Calculated properties

According to the filling of voids (a learned potential's choice of filling), the lithium copper phosphide Li3Cu2P2 (space group P-4m2) (element: Li) has a number of Li atoms inserted per formula unit of 1.